First-principles data

Task: estimate the r2SCAN on HSE06 geometries result for a defect pair of an interstitial H atom and an interstitial Fe atom ($\mathrm{H_{i}}$–$\mathrm{Fe_{i}}$) in diamond cubic silicon (charge +2, spin 3/2, about Cs symmetry, nucleus: Si with 1 H at 1.59 Å, 3 Si at 2.34 to 2.41 Å and 1 Fe at 2.47 Å, 2.47 Å from the atom with the most spin) (remark: rough, as it's sensitive to the k-mesh; the isotropic part lacks core polarization).
Answer: isotropic ²⁹Si hyperfine coupling a -6.48 MHz and axial ²⁹Si hyperfine coupling b (A∥ = a + 2b) -3.87 MHz

Task: estimate the r2SCAN+rVV10 result for Hf$_{0.5}$Zr$_{0.5}$O$_{2}$:Y,Ce (P21/c monoclinic), Y on 12.5% and Ce on 6.25% of cation sites, compensating vacancies on 3.12% of O sites (stress-free, one quasi-random Hf13Zr13Y4Ce2O62 cell) (remark: the monoclinic phase is strongly distorted).
Answer: density 7.459 g/cm³ and effective polar phonon frequency 322 cm-1

Task: estimate the DD-PBE0 on r2SCAN geometries result for interstitial Zn in a-SiN:H with 20 at.% H (charge +1, Fermi level at mid-gap, mean over cells' lowest sites) (remark: not checked against measurements; the glass is a bond-switching model; the guest binds to a flaw of the glass in some cells).
Answer: solution energy (against a free Zn atom) 0.72 eV

Q: What does harmonic transition-state theory on rev-vdW-DF2 give for dissociation of I from adsorbed SiI$_{3}$OC(CH$_{3}$)(CHC(CH$_{3}$)(O)), leaving SiI$_{2}$OC(CH$_{3}$)(CHC(CH$_{3}$)(O))* with I* also adsorbed, on the Co/Si-terminated (100) facet of CoSi (remark: this method missed its lab check on barriers; an adsorbate has partly split)?
A: The log10 of the backward rate constant in s⁻¹ (300 °C, per site at unit coverages) is -4.0.

Q: What does HSE06 ΔSCF on r2SCAN+rVV10 geometries give for an O atom (bonded to C, and to Zr of the surface; accepting an H bond from O) of intact adsorbed hexafluoroacetylacetone (enol) on bare m-ZrO$_{2}$($\bar{1}$11) surface (coverage 0.75 per nm²) (remark: its lab check passed, but had no case like this; at best metastable, as a reacted form is lower)?
A: The core-level O 1s binding energy (from the vacuum level of the adsorbate-free surface, calibrated to one measured line) is 536.42 eV and the core-level O 1s binding-energy shift (relative to the substrate's own line) is 1.24 eV.

Task: estimate the DFT (r2SCAN) result for the Σ29 (520)[001] symmetric tilt grain boundary in bcc Ta.
Answer: radius of the largest interstitial hole, to the nearest nucleus 2.30 Å

Q: What does r2SCAN+rVV10 give for the reaction O(surface) + 2 HF(g) → 2 F(surface) + H2O(g) on initially bare α-MoO3(010), after replacing 5.4 O per nm² by 2 F each (1.29 nm² cell) (remark: not checked against measurements; a rebuilt layer, which a real surface needn't reach; the slab may be too thin)?
A: The mean reaction energy (from zero up to this coverage) is -0.47 eV and the mean reaction energy (from 3.1 per nm² up to this coverage) is -0.55 eV.

Q: What does scalar-relativistic r2SCAN give for an isolated Rh⁰–Ir⁰ atom pair (lowest electronic state found, relative to the separate atoms) (remark: not checked against measurements; lacks spin-orbit coupling, which matters here)?
A: The interaction energy (1.1 Å apart) is 147.3 eV, the interaction energy (1.2 Å apart) is 88.82 eV, the interaction energy (1.3 Å apart) is 53.07 eV, the interaction energy (1.4 Å apart) is 31.15 eV, the interaction energy (1.5 Å apart) is 17.29 eV and the interaction energy (1.6 Å apart) is 8.784 eV.

Q: What does B2GP-PLYP-D3(BJ)//ωB97X-D3(BJ) give for the gas-phase dissociative ionization e⁻ + RhCp(CO)(PF3) → Rh(CO)(PF3)⁺ + Cp + 2 e⁻ (remark: not checked against measurements)?
A: The thermochemical threshold energy at 0 K is 11.90 eV.

Q: What does DFT (r2SCAN) give for wurtzite AlN with Gd on 16.7% of the cation sites ((0001) film at -3% biaxial strain, one quasi-random Al40Gd8N48 cell, uniform polarization reversal through the layered hexagonal structure)?
A: The spontaneous polarization (half the charge switched along c) is 136.0 μC/cm².

Task: estimate the r2SCAN+rVV10 result for the reaction O-[C3H9Si]* + HfCp(OMe)3 → O-Hf(C5H5)(OMe)2* + [C3H9Si]OMe (HfCp(OMe)3 = (cyclopentadienyl)trimethoxohafnium) at a full inhibitor layer of (dimethylamino)trimethylsilane (bound by SiMe3(NMe2) + H* → SiC3H9* + C2H7N; 2.8 per nm²), less one molecule per cell, on amorphous SiO$_{2}$ with 4.1 OH/nm² (1.45 nm² cell) (remark: not checked against measurements; an unconfirmed saddle; one patch of a glass that a learned potential made; the slab has a lower form).
Answer: transition-state energy (relative to the separated reactants) 0.92 eV and activation barrier (from the adsorbed state) 1.68 eV

Task: estimate the PBE0-D3(BJ)/SMD//B3LYP-D4 with 12 explicit outer waters result for the aqueous equilibrium [GeCl3(OH)] + H2O ⇌ [GeCl3(OH)2]⁻ + H⁺ (remark: the same calculation in ωB97M-V/SMD missed its lab check; the method's mean absolute error on like measurements is 2.2 log units; a structure keeps a stray imaginary mode).
Answer: pKa at 25 °C -1.5

Q: What does scalar-relativistic r2SCAN give for an isolated pair of neutral Cl and Ge atoms (lowest electronic state found, spin-unrestricted)?
A: The expectation value of S² (1.8 Å apart) is 0.76 and the expectation value of S² (2 Å apart) is 0.76.

Task: estimate the r2SCAN on HSE06 geometries result for F on C's site next to a vacancy of Si in 4H-SiC in P63mc (4H polytype, charge -2, spin 1/2, on the hexagonal site of Si and the quasi-cubic site of C, about C1 symmetry, nucleus: C with 3 Si at 1.78 to 1.79 Å, 3.35 Å from the atom with the most spin).
Answer: net spin on the atom (in its Voronoi cell) 0.069 electrons

Q: What does transition-state theory on optB88-vdW//r2SCAN+rVV10 give for (1-ethyl-1,4-cyclohexadiene)(ethylbenzene)ruthenium adsorbed on a full inhibitor layer of aniline (bound by aniline → C6H6N* + ½ H2; 1.9 per nm²), less one molecule per cell, on clean Ru(0001) surface (1.57 nm² cell) (remark: not checked against measurements; with estimated vibrations)?
A: The Arrhenius activation energy of molecular desorption (250 °C) is 2.66 eV, the log10 of the rate constant of molecular desorption in s⁻¹ (150 °C) is -14.5, the log10 of the rate constant of molecular desorption in s⁻¹ (250 °C) is -8.5 and the log10 of the rate constant of molecular desorption in s⁻¹ (350 °C) is -4.4.

Q: What does PW6B95-D3(BJ)//ωB97X-D3(BJ) give for the gas-phase reaction Al(CH3)3 + SiH(OSiH3)3 → Al(Si(OSiH3)3)(CH3)2 + CH4 (second reactant: a molecular model of a hydride; surface modeled: silica) (remark: not checked against measurements)?
A: The activation enthalpy at 298 K (from separated reactants, singlet path) is 133.7 kJ/mol.

Q: What does harmonic transition-state theory on RPBE//rev-vdW-DF2 give for the reaction Ir(EtCp)(cod)* → Ir(EtCp)* + cod* on Ir(111) precovered with 7.4 O per nm² (1.61 nm² cell, cod: 1,5-cyclooctadiene) (remark: DFT didn't follow the whole path; may be too fast, as any rise to the separated fragments isn't counted)?
A: The log10 of the reaction probability per collision from the gas (300 °C, if the layer doesn't block it) is -24.3.

Q: What does DFT (r2SCAN) give for an O atom (bonded to 1 In, 1 Ga and 1 Zn; to 2 In, 1 Ga and 1 Zn without the defect; 3.02 Å from the defect) at an O vacancy (charge +2; the missing O was bonded to 3 Ga; nearest metals Ga at 2.5 Å, Ga at 2.7 Å, Ga at 3.3 Å, Zn at 3.3 Å and Zn at 3.4 Å) in amorphous oxide with a metal composition of In:Ga:Zn = 1:2:1 (remark: not checked against measurements; a learned potential made the glass; includes a lasting rearrangement of the glass; without the cell's charged background, about 0.2 eV higher per unit of positive charge; with the core hole its sign may differ)?
A: The initial-state O 1s binding-energy shift (relative to its element's mean in the defect-free film) is 0.61 eV and the initial-state O 1s binding-energy shift (relative to the same atom without the defect) is 0.20 eV.

Q: What does r2SCAN+rVV10 give for a free-standing (-101) film of 8 cation layers cut from monoclinic (P21/c) Hf0.5Zr0.5O2 (Hf and Zr in alternate planes, with 3 × (O replaced by 2 F) on each face per 35 Å² cell) (remark: not checked against measurements)?
A: The spacing between cation layers 1 and 2 (counted from the surface, mean of both faces) is 2.165 Å, the spacing between cation layers 2 and 3 (counted from the surface, mean of both faces) is 2.013 Å, the spacing between cation layers 3 and 4 (counted from the surface, mean of both faces) is 1.962 Å and the spacing between cation layers 4 and 5 (counted from the surface, mean of both faces) is 1.953 Å.

Task: estimate the DFT-PBEsol result for an interstitial K atom ($\mathrm{K_{i}}$) in diamond (carbon) (in the lowest form on its migration path) (remark: a doubtful electronic state; the same calculation in r2SCAN missed its lab check).
Answer: relaxation volume (charge +1, Fermi level at the valence band top) 17.9 Å³ and relaxation volume (charge +1, Fermi level at the conduction band bottom) 18.7 Å³

Q: What does r2SCAN-D4/SMD//B3LYP-D4 with no outer waters and a literature proton hydration energy give for the aqueous equilibrium [Zr(OH)4(H2O)2] + HSO3⁻ + H⁺ ⇌ [Zr(SO3)(OH)2(H2O)4] (ligand, in any protonation state: sulfite) (remark: not checked against measurements, and ωB97M-V/SMD's mean absolute error on binding constants is 8.1 log units)?
A: The log10 of the equilibrium constant at 25 °C is 6.9.

Q: What does HSE06 on r2SCAN geometries give for an O atom (bonded to 1 Ga and 2 Zn; 3.91 Å from the defect) at interstitial H (charge +1; as a hydroxyl; nearest metals In at 2.5 Å, Zn at 2.6 Å, Zn at 2.8 Å, Ga at 2.9 Å and Zn at 3.2 Å) in amorphous InGaZnO$_{4}$ with a low mass density of 5.53 g cm⁻³ (remark: such values missed their lab check; a learned potential made the glass)?
A: The quadrupole coupling C_Q of ¹⁷O is 4.84 MHz.

Q: What does r2SCAN+SOC + Boltzmann transport with a constant mean free path give for Hf3P2 in Pnma (r2SCAN structure, axes b < c < a) (remark: not checked against measurements)?
A: The transverse orbital magnetoresistance Δρ/ρ (averaged over three axes, with field times mean free path at 100 T nm) is 3.0 %, the transverse orbital magnetoresistance Δρ/ρ (averaged over three axes, with field times mean free path at 1000 T nm) is 65 %, the longitudinal orbital magnetoresistance Δρ/ρ (averaged over three axes, with field times mean free path at 100 T nm) is 0.75 % and the longitudinal orbital magnetoresistance Δρ/ρ (averaged over three axes, with field times mean free path at 1000 T nm) is 13 %.

Task: estimate the DD-PBE0 + transition-state theory with r2SCAN prefactors result for interstitial H in non-crystalline Ga-Zn oxide of metal ratio Ga:Zn = 1:5 (150-atom sample no. 6) (remark: a learned potential made the glass; the activation energy is too high, to judge by measurements).
Answer: activation energy of the defect's diffusivity (charge +1, 100 to 400 °C) 1.41 eV and log10 of the diffusivity's Arrhenius prefactor in cm²/s (charge +1, 100 to 400 °C) -1.6